Q: What does r²SCAN+SOC give for rhombohedral F6MgPb(11-20) surface [R-3] (8.0 Å thick)?
A: The calculated energy band gap is 3.3 eV.

Task: estimate the r²SCAN+rVV10 result for tetragonal LaNi4Si2(1 0 1) surface [I4/mcm] (12.8 Å thick).
Answer: workfunction 3.7 eV

Q: What does rigid-ion Morse (force field) give for trigonal Ca2O3Sr [P-3m1]?
A: The single-crystal elastic constant C44 is 76.56 GPa, the Hill-averaged Poisson ratio is 0.269, the polycrystalline P-wave velocity is 6.604 km/s, the transverse sound velocity vt of the polycrystalline aggregate is 3.714 km/s and the Debye temperature (elastic) is 502.9 K.

Q: What does PBEsol+SOC give for cubic PuSb(0 0 1) surface [Fm-3m] (6.1 Å thick)?
A: The electronic density of states near the Fermi level (within about 0.2 eV) is 3.670 states/eV per atom, the highest spin magnetic moment among all atomic sites is 4.716 μ_B and the largest orbital moment magnitude on any atom is 2.994 μ_B.

Task: estimate the r2SCAN result for the (010) surface of InGa4PAs4 [Imm2] (6.0 Å film).
Answer: calculated smallest direct gap 0.975 eV

Task: estimate the BEEF-vdW result for Nb replacing vanadium in monoclinic Cu2MgO8V2 [C2/m] (1 of 4 replaced) (remark: not the ground state).
Answer: electronic density of states near the Fermi level (within about 0.4 eV) 0.164 states/eV per atom, spin polarization near the Fermi level -60.93 %, net μ_spin per cell 3.912 μ_B and highest spin magnetic moment among all atomic sites 0.538 μ_B

Task: estimate the r2SCAN result for Se replacing C in MAX-phase CGaTi2 (1 of 8 replaced).
Answer: lattice constant a 3.124 Å, c lattice constant 13.35 Å, ⟨dNN⟩ (dopant site, 6-fold coordination) 2.341 Å and change in cell volume per atom 3.590 %

Q: What does HSE03+SOC give for Sn substituting for Ni in NiAl3 [Pnma] (1 in 8)?
A: The electronic density of states near the Fermi level (within about 0.4 eV) is 0.220 states/eV per atom.

Task: estimate the PBEsol result for hexagonal BaGa3(10-11) surface [P6_3/mmc] (3.6 Å thick).
Answer: workfunction 3.8 eV

Task: estimate the r2SCAN result for Mn2NiPtS4O16 [C2/m] (remark: doubtful: it includes the strain energy of another functional's geometry).
Answer: E_form -1.3 eV per atom

Task: estimate the PBEsol+DMFT result for trigonal F6PdZn2 [P-31m].
Answer: maximum PM-phase persistent d-shell moment 1.868 μ_B and largest instantaneous d-shell magnetic moment 1.901 μ_B

Task: estimate the PBEsol result for monoclinic Bi2IInS4(0 1 0) surface [C2/m] (9.8 Å thick).
Answer: ionization energy 5.7 eV

Q: What does AM05 give for trigonal AgBa3O9Sb2 [P-3m1] (remark: doubtful: a missing or small moment may come from starting with too little spin, or none)?
A: The electronic density of states near the Fermi level (within about 0.4 eV) is 0.219 states/eV per atom.

Task: estimate the B3LYP result for Ce replacing La in trigonal AlLaO6W [P312] (1 of 6 replaced).
Answer: calculated largest spacing between adjacent energy levels near the Fermi level 3.110 eV, calculated highest occupied to lowest unoccupied eigenvalue gap 1.785 eV, net μ_spin per cell 1 μ_B and highest spin magnetic moment among all atomic sites 0.942 μ_B

Q: What does MVS give for Pd substituting for Ag in AuAg2 [I4/mmm] (1 in 18) (remark: doubtful)?
A: The electronic density of states near the Fermi level (within about 0.4 eV) is 0.242 states/eV per atom.

Q: What does r2SCAN give for a neutral Si vacancy in trigonal Ag2La2SiSn [P3m1] (periodic cell with 24 atoms) (remark: doubtful: the cells may differ in a second way, such as a distortion that only some of them made, so their differences needn't come from the stated change)?
A: The electronic density of states near the Fermi level (within about 0.4 eV) is 0.443 states/eV per atom.

Task: estimate the PET-OMAD-S (machine-learned potential) result for tetragonal Ag2Al(1 0 1) surface [P4/nmm] (11.1 Å thick).
Answer: γ_surf 1.1 J/m2

Task: estimate the SevenNet-l3i5 (machine-learned potential) result for NiAg5Au2In16 [I222].
Answer: volume 23 Å^3/atom

Task: estimate the HSE06 result for monoclinic H2MnPCO6 [C2/m].
Answer: calculated largest spacing between adjacent energy levels near the Fermi level 4.379 eV, calculated highest occupied to lowest unoccupied eigenvalue gap 4.379 eV and highest spin magnetic moment among all atomic sites 4.471 μ_B

Task: estimate the r2SCAN result for TiRu2Pt2Al3 [P4mm].
Answer: E_form -1.0 eV per atom

Q: What does PBEsol give for a neutral Y vacancy in trigonal AgAl3Ge2Y3 [P31m] (periodic cell with 27 atoms)?
A: The electronic density of states near the Fermi level (within about 0.4 eV) is 0.424 states/eV per atom.

Task: estimate the HSE06 result for Ba replacing Sr (site 3 of 3) in orthorhombic CaFe4O12Sr3 [Amm2] (1 of 6 replaced).
Answer: electronic density of states near the Fermi level (within about 0.4 eV) 0.072 states/eV per atom, spin polarization near the Fermi level 99.10 %, net μ_spin per cell 32 μ_B and highest spin magnetic moment among all atomic sites 3.628 μ_B

Q: What does MACE-MPA-0 (machine-learned potential) give for trigonal Al2Ba3O9Ti [P-3m1]?
A: The volume is 13 Å^3/atom.

Q: What does DD-r²SCANH give for Cd replacing Zn in cubic ordered Hg0.75Zn0.25S [P-43m] (1 of 4 replaced)?
A: The calculated largest spacing between adjacent energy levels near the Fermi level is 0.972 eV and the calculated highest occupied to lowest unoccupied eigenvalue gap is 0.972 eV.